formula, system, functional, remark, result
gaseous Ru(acac)2(CO), name: bis(acetylacetonato)(carbonyl)ruthenium, G0W0@ωB97X-D3(BJ)//ωB97X-D3(BJ), not checked against measurements, "EB of occupied level 7 (numbered from the HOMO, degenerate levels grouped) 10.7 eV; EB of occupied level 8 (numbered from the HOMO, degenerate levels grouped) 11.5 eV; EB of occupied level 9 (numbered from the HOMO, degenerate levels grouped) 12.3 eV; EB of occupied level 10 (numbered from the HOMO, degenerate levels grouped) 12.7 eV; EB of occupied level 11 (numbered from the HOMO, degenerate levels grouped) 13.1 eV; EB of occupied level 12 (numbered from the HOMO, degenerate levels grouped) 13.5 eV"
gaseous GeMe3(NEt2), name: (diethylamino)trimethylgermane, G0W0@ωB97X-D3(BJ)//ωB97X-D3(BJ), -, "EB of occupied level 7 (numbered from the HOMO, degenerate levels grouped) 13.7 eV; EB of occupied level 8 (numbered from the HOMO, degenerate levels grouped) 13.9 eV; EB of occupied level 9 (numbered from the HOMO, degenerate levels grouped) 14.3 eV; EB of occupied level 10 (numbered from the HOMO, degenerate levels grouped) 14.7 eV; EB of occupied level 11 (numbered from the HOMO, degenerate levels grouped) 15.5 eV; EB of occupied level 12 (numbered from the HOMO, degenerate levels grouped) 15.8 eV"
gaseous HfF2(NMe2), name: (dimethylamido)difluorohafnium, G0W0@ωB97X-D3(BJ)//ωB97X-D3(BJ), not checked against measurements, "EB of occupied level 7 (numbered from the HOMO, degenerate levels grouped) 14.7 eV; EB of occupied level 8 (numbered from the HOMO, degenerate levels grouped) 15.5 eV; EB of occupied level 9 (numbered from the HOMO, degenerate levels grouped) 15.7 eV; EB of occupied level 10 (numbered from the HOMO, degenerate levels grouped) 16.0 eV; EB of occupied level 11 (numbered from the HOMO, degenerate levels grouped) 16.4 eV; EB of occupied level 12 (numbered from the HOMO, degenerate levels grouped) 20.5 eV"
gaseous IF7, name: iodine heptafluoride, G0W0@ωB97X-D3(BJ)//ωB97X-D3(BJ), -, "EB of occupied level 7 (numbered from the HOMO, degenerate levels grouped) 18.8 eV"
gaseous NbCl5(NMe3), name: pentachloro(trimethylamine)niobium, G0W0@ωB97X-D3(BJ)//ωB97X-D3(BJ), not checked against measurements, "EB of occupied level 7 (numbered from the HOMO, degenerate levels grouped) 13.6 eV; EB of occupied level 8 (numbered from the HOMO, degenerate levels grouped) 13.7 eV; EB of occupied level 9 (numbered from the HOMO, degenerate levels grouped) 13.9 eV; EB of occupied level 10 (numbered from the HOMO, degenerate levels grouped) 13.9 eV; EB of occupied level 11 (numbered from the HOMO, degenerate levels grouped) 14.0 eV; EB of occupied level 12 (numbered from the HOMO, degenerate levels grouped) 15.0 eV"
gaseous MoBr2(CO)4, name: dibromotetracarbonylmolybdenum, G0W0@ωB97X-D3(BJ)//ωB97X-D3(BJ), not checked against measurements, "EB of occupied level 7 (numbered from the HOMO, degenerate levels grouped) 11.3 eV; EB of occupied level 8 (numbered from the HOMO, degenerate levels grouped) 12.0 eV; EB of occupied level 9 (numbered from the HOMO, degenerate levels grouped) 12.2 eV; EB of occupied level 10 (numbered from the HOMO, degenerate levels grouped) 15.0 eV; EB of occupied level 11 (numbered from the HOMO, degenerate levels grouped) 16.3 eV; EB of occupied level 12 (numbered from the HOMO, degenerate levels grouped) 17.0 eV"
gaseous GaClI, name: chloroiodogallium, G0W0@ωB97X-D3(BJ)//ωB97X-D3(BJ), not checked against measurements, "EB of occupied level 7 (numbered from the HOMO, degenerate levels grouped) 14.5 eV; EB of occupied level 8 (numbered from the HOMO, degenerate levels grouped) 15.1 eV; EB of occupied level 9 (numbered from the HOMO, degenerate levels grouped) 21.3 eV; EB of occupied level 10 (numbered from the HOMO, degenerate levels grouped) 24.7 eV; EB of occupied level 11 (numbered from the HOMO, degenerate levels grouped) 24.9 eV; EB of occupied level 12 (numbered from the HOMO, degenerate levels grouped) 27.5 eV"
gaseous AsOF2, name: difluorooxoarsenic, G0W0@ωB97X-D3(BJ)//ωB97X-D3(BJ), not checked against measurements, "EB of occupied level 7 (numbered from the HOMO, degenerate levels grouped) 15.7 eV; EB of occupied level 8 (numbered from the HOMO, degenerate levels grouped) 16.1 eV; EB of occupied level 9 (numbered from the HOMO, degenerate levels grouped) 17.1 eV; EB of occupied level 10 (numbered from the HOMO, degenerate levels grouped) 17.3 eV; EB of occupied level 11 (numbered from the HOMO, degenerate levels grouped) 18.0 eV; EB of occupied level 12 (numbered from the HOMO, degenerate levels grouped) 21.3 eV"
gaseous BF(NH2), name: amidofluoroboron, G0W0@ωB97X-D3(BJ)//ωB97X-D3(BJ), not checked against measurements, "EB of occupied level 7 (numbered from the HOMO, degenerate levels grouped) 18.1 eV; EB of occupied level 8 (numbered from the HOMO, degenerate levels grouped) 19.3 eV; EB of occupied level 9 (numbered from the HOMO, degenerate levels grouped) 28.2 eV; EB of occupied level 10 (numbered from the HOMO, degenerate levels grouped) 37.8 eV"
gaseous TiFCl, name: chlorofluorotitanium, G0W0@ωB97X-D3(BJ)//ωB97X-D3(BJ), not checked against measurements, "EB of occupied level 7 (numbered from the HOMO, degenerate levels grouped) 15.2 eV; EB of occupied level 8 (numbered from the HOMO, degenerate levels grouped) 24.1 eV; EB of occupied level 9 (numbered from the HOMO, degenerate levels grouped) 35.2 eV"
gaseous SiHBr2I, name: dibromoiodosilane, G0W0@ωB97X-D3(BJ)//ωB97X-D3(BJ), -, "EB of occupied level 7 (numbered from the HOMO, degenerate levels grouped) 17.6 eV"
gaseous Ti(GeH3)(NMe2)3, name: tris(dimethylamido)(germyl)titanium, G0W0@ωB97X-D3(BJ)//ωB97X-D3(BJ), not checked against measurements, "EB of occupied level 7 (numbered from the HOMO, degenerate levels grouped) 14.0 eV; EB of occupied level 8 (numbered from the HOMO, degenerate levels grouped) 15.1 eV; EB of occupied level 9 (numbered from the HOMO, degenerate levels grouped) 15.4 eV; EB of occupied level 10 (numbered from the HOMO, degenerate levels grouped) 15.7 eV; EB of occupied level 11 (numbered from the HOMO, degenerate levels grouped) 16.1 eV; EB of occupied level 12 (numbered from the HOMO, degenerate levels grouped) 16.8 eV"
gaseous GeH2(NMe3), name: dihydrido(trimethylamine)germanium, G0W0@ωB97X-D3(BJ)//ωB97X-D3(BJ), -, "EB of occupied level 7 (numbered from the HOMO, degenerate levels grouped) 15.2 eV; EB of occupied level 8 (numbered from the HOMO, degenerate levels grouped) 16.9 eV; EB of occupied level 9 (numbered from the HOMO, degenerate levels grouped) 17.9 eV"
gaseous ScCp2H, name: bis(cyclopentadienyl)hydridoscandium, G0W0@ωB97X-D3(BJ)//ωB97X-D3(BJ), not checked against measurements, "EB of occupied level 7 (numbered from the HOMO, degenerate levels grouped) 13.2 eV; EB of occupied level 8 (numbered from the HOMO, degenerate levels grouped) 13.6 eV; EB of occupied level 9 (numbered from the HOMO, degenerate levels grouped) 13.8 eV; EB of occupied level 10 (numbered from the HOMO, degenerate levels grouped) 17.5 eV; EB of occupied level 11 (numbered from the HOMO, degenerate levels grouped) 18.0 eV; EB of occupied level 12 (numbered from the HOMO, degenerate levels grouped) 22.5 eV"
gaseous Ni(O2CH)2, name: bis(formato)nickel, G0W0@ωB97X-D3(BJ)//ωB97X-D3(BJ), not checked against measurements; a ground state's spin is unsure, "EB of occupied level 7 (numbered from the HOMO, degenerate levels grouped) 12.3 eV; EB of occupied level 8 (numbered from the HOMO, degenerate levels grouped) 12.3 eV; EB of occupied level 9 (numbered from the HOMO, degenerate levels grouped) 12.6 eV; EB of occupied level 10 (numbered from the HOMO, degenerate levels grouped) 12.9 eV; EB of occupied level 11 (numbered from the HOMO, degenerate levels grouped) 13.1 eV; EB of occupied level 12 (numbered from the HOMO, degenerate levels grouped) 13.4 eV"
gaseous BH2(NHtBu), name: (tert-butylamino)borane, G0W0@ωB97X-D3(BJ)//ωB97X-D3(BJ), -, "EB of occupied level 7 (numbered from the HOMO, degenerate levels grouped) 13.7 eV; EB of occupied level 8 (numbered from the HOMO, degenerate levels grouped) 14.2 eV; EB of occupied level 9 (numbered from the HOMO, degenerate levels grouped) 14.5 eV; EB of occupied level 10 (numbered from the HOMO, degenerate levels grouped) 15.4 eV; EB of occupied level 11 (numbered from the HOMO, degenerate levels grouped) 16.4 eV; EB of occupied level 12 (numbered from the HOMO, degenerate levels grouped) 17.6 eV"
gaseous W(CO)5(OH2), name: aquapentacarbonyltungsten, G0W0@ωB97X-D3(BJ)//ωB97X-D3(BJ), not checked against measurements, "EB of occupied level 7 (numbered from the HOMO, degenerate levels grouped) 15.6 eV; EB of occupied level 8 (numbered from the HOMO, degenerate levels grouped) 16.3 eV; EB of occupied level 9 (numbered from the HOMO, degenerate levels grouped) 17.0 eV; EB of occupied level 10 (numbered from the HOMO, degenerate levels grouped) 17.8 eV; EB of occupied level 11 (numbered from the HOMO, degenerate levels grouped) 18.5 eV; EB of occupied level 12 (numbered from the HOMO, degenerate levels grouped) 19.0 eV"
gaseous CCl2Br, name: bromodichloromethyl radical, G0W0@ωB97X-D3(BJ)//ωB97X-D3(BJ), not checked against measurements, "EB of occupied level 7 (numbered from the HOMO, degenerate levels grouped) 12.9 eV; EB of occupied level 8 (numbered from the HOMO, degenerate levels grouped) 14.2 eV; EB of occupied level 9 (numbered from the HOMO, degenerate levels grouped) 15.2 eV; EB of occupied level 10 (numbered from the HOMO, degenerate levels grouped) 15.9 eV; EB of occupied level 11 (numbered from the HOMO, degenerate levels grouped) 16.3 eV; EB of occupied level 12 (numbered from the HOMO, degenerate levels grouped) 19.4 eV"
gaseous V(O)Et3, name: triethyloxovanadium, G0W0@ωB97X-D3(BJ)//ωB97X-D3(BJ), not checked against measurements, "EB of occupied level 7 (numbered from the HOMO, degenerate levels grouped) 13.2 eV; EB of occupied level 8 (numbered from the HOMO, degenerate levels grouped) 14.5 eV; EB of occupied level 9 (numbered from the HOMO, degenerate levels grouped) 14.5 eV; EB of occupied level 10 (numbered from the HOMO, degenerate levels grouped) 15.0 eV; EB of occupied level 11 (numbered from the HOMO, degenerate levels grouped) 15.5 eV; EB of occupied level 12 (numbered from the HOMO, degenerate levels grouped) 20.0 eV"
gaseous OsH, name: osmium monohydride, G0W0@ωB97X-D3(BJ)//ωB97X-D3(BJ), not checked against measurements, "EB of occupied level 7 (numbered from the HOMO, degenerate levels grouped) 12.8 eV"
gaseous BCl2(AsH3), name: (arsine)dichloroboron, G0W0@ωB97X-D3(BJ)//ωB97X-D3(BJ), not checked against measurements, "EB of occupied level 7 (numbered from the HOMO, degenerate levels grouped) 13.7 eV; EB of occupied level 8 (numbered from the HOMO, degenerate levels grouped) 13.9 eV; EB of occupied level 9 (numbered from the HOMO, degenerate levels grouped) 14.3 eV; EB of occupied level 10 (numbered from the HOMO, degenerate levels grouped) 14.7 eV; EB of occupied level 11 (numbered from the HOMO, degenerate levels grouped) 15.1 eV; EB of occupied level 12 (numbered from the HOMO, degenerate levels grouped) 16.3 eV"
gaseous SF4Br, name: bromotetrafluorosulfur, G0W0@ωB97X-D3(BJ)//ωB97X-D3(BJ), "not checked against measurements; a species has a lower, rearranged form", "EB of occupied level 7 (numbered from the HOMO, degenerate levels grouped) 16.7 eV; EB of occupied level 8 (numbered from the HOMO, degenerate levels grouped) 16.8 eV; EB of occupied level 9 (numbered from the HOMO, degenerate levels grouped) 17.1 eV; EB of occupied level 10 (numbered from the HOMO, degenerate levels grouped) 17.4 eV; EB of occupied level 11 (numbered from the HOMO, degenerate levels grouped) 18.2 eV; EB of occupied level 12 (numbered from the HOMO, degenerate levels grouped) 18.8 eV"
gaseous CF3CH2, "name: 2,2,2-trifluoroethyl radical", G0W0@ωB97X-D3(BJ)//ωB97X-D3(BJ), not checked against measurements, "EB of occupied level 7 (numbered from the HOMO, degenerate levels grouped) 16.5 eV; EB of occupied level 8 (numbered from the HOMO, degenerate levels grouped) 16.9 eV; EB of occupied level 9 (numbered from the HOMO, degenerate levels grouped) 17.1 eV; EB of occupied level 10 (numbered from the HOMO, degenerate levels grouped) 19.1 eV; EB of occupied level 11 (numbered from the HOMO, degenerate levels grouped) 20.3 eV; EB of occupied level 12 (numbered from the HOMO, degenerate levels grouped) 22.5 eV"
gaseous Si2Br6, name: hexabromodisilane, G0W0@ωB97X-D3(BJ)//ωB97X-D3(BJ), -, "EB of occupied level 7 (numbered from the HOMO, degenerate levels grouped) 13.8 eV; EB of occupied level 8 (numbered from the HOMO, degenerate levels grouped) 14.0 eV; EB of occupied level 9 (numbered from the HOMO, degenerate levels grouped) 16.6 eV; EB of occupied level 10 (numbered from the HOMO, degenerate levels grouped) 18.2 eV"
gaseous SiCl2(CO), name: carbonyldichlorosilicon, G0W0@ωB97X-D3(BJ)//ωB97X-D3(BJ), -, "EB of occupied level 7 (numbered from the HOMO, degenerate levels grouped) 15.1 eV; EB of occupied level 8 (numbered from the HOMO, degenerate levels grouped) 17.0 eV; EB of occupied level 9 (numbered from the HOMO, degenerate levels grouped) 17.6 eV"
gaseous AsH2I, name: iodoarsine, G0W0@ωB97X-D3(BJ)//ωB97X-D3(BJ), not checked against measurements, "EB of occupied level 7 (numbered from the HOMO, degenerate levels grouped) 22.1 eV"
gaseous As(OEt)3, name: triethoxyarsine, G0W0@ωB97X-D3(BJ)//ωB97X-D3(BJ), -, "EB of occupied level 7 (numbered from the HOMO, degenerate levels grouped) 12.6 eV; EB of occupied level 8 (numbered from the HOMO, degenerate levels grouped) 13.2 eV; EB of occupied level 9 (numbered from the HOMO, degenerate levels grouped) 13.6 eV; EB of occupied level 10 (numbered from the HOMO, degenerate levels grouped) 14.0 eV; EB of occupied level 11 (numbered from the HOMO, degenerate levels grouped) 14.4 eV; EB of occupied level 12 (numbered from the HOMO, degenerate levels grouped) 15.9 eV"
gaseous PtO, name: platinum monoxide, G0W0@ωB97X-D3(BJ)//ωB97X-D3(BJ), not checked against measurements, "EB of occupied level 7 (numbered from the HOMO, degenerate levels grouped) 14.5 eV; EB of occupied level 8 (numbered from the HOMO, degenerate levels grouped) 15.0 eV; EB of occupied level 9 (numbered from the HOMO, degenerate levels grouped) 15.5 eV; EB of occupied level 10 (numbered from the HOMO, degenerate levels grouped) 28.2 eV; EB of occupied level 11 (numbered from the HOMO, degenerate levels grouped) 30.5 eV"